| crystal | symmetry | system | functional | remark | isotropic ²⁵Mg hyperfine coupling a [MHz] | axial ²⁵Mg hyperfine coupling b (A∥ = a + 2b) [MHz] |
|---|---|---|---|---|---|---|
| MgO | Fm$\bar{3}$m | Ag substitutional on Mg (Ag$_{Mg}$), charge +2, spin 1/2, about D4h symmetry, nucleus: Mg with 6 O at 2.05 to 2.17 Å, 3.03 Å from the atom with the most spin, mean of 8 alike | r²SCAN on HSE06 geometries | the isotropic part lacks core polarization | 0.72 | -0.09 |